| Compound | Case | Functional | Remark | Electron affinity [eV] |
|---|---|---|---|---|
| SnGeBi$_2$Sb$_2$Te$_8$ | two-dimensional (2D) nanosheet | DFT (PBEsol) | doubtful | 4.38 |